First-principles data

HSE06 gives Mg1 N4 Sc2 Zr1 [I-42m, #121] a mean electron effective mass of 1.50 m_e. MVS gives Br6 Na2 Pb1 Sr1 [R3, #146] a mean electron effective mass of 1.31 m_e. LDA predicts that ordered Mg₀.₇₅Cd₀.₂₅Te₀.₇₅S₀.₂₅ [R3m, #160] has a mean electron effective mass of 0.16 m_e. r2SCAN predicts that Sr3CaSO3 [Amm2] (remark: doubtful) has a mean electron effective mass of 0.49 m_e. r²SCAN-L gives Be1 Br3 Rb1 [Cmc2₁, #36] a mean electron effective mass of 0.38 m_e. r2SCAN gives Cl6 Cs1 In1 K1 Lu1 [R3, #146] a mean electron effective mass of 0.96 m_e. r²SCAN+SOC predicts that Li2RaPbSe4 [I-42m] has a mean electron effective mass of 0.46 m_e. GLLB-SC gives Ca1 Sn1 Sr1 [F-43m, #216] a mean electron effective mass of 0.43 m_e. rMS-RPBEl predicts that Ac1 Lu1 Na2 S4 [P2/m, #10] (remark: doubtful) has a mean electron effective mass of 0.59 m_e. MS2 gives Al1 As1 B1 N1 [R3m, #160] a mean electron effective mass of 0.35 m_e. r²SCAN+D3(BJ) predicts that NbVO5 [Pmn21] has a mean electron effective mass of 1.59 m_e. HSE06 gives Cu2CdTiS4 [I-42m] a mean electron effective mass of 0.82 m_e. HSE06 gives Al3 Cu1 P2 S2 [P-4m2, #115] (remark: doubtful) a mean electron effective mass of 0.40 m_e. OFR2 predicts that I1 Li3 O1 [Pm-3m, #221] has a mean electron effective mass of 0.34 m_e. PBEsol predicts that MnGa2SO3 [P1] (remark: not the ground state) has a mean electron effective mass of 0.24 m_e. PBEsol predicts that Br4 In1 K1 Rb2 [P2/m, #10] has a mean electron effective mass of 0.54 m_e.